First-principles data

Mg2Al2S5 in P-3m1, No. 164
functional: r²SCAN
formation energy per atom: -1.44 eV per atom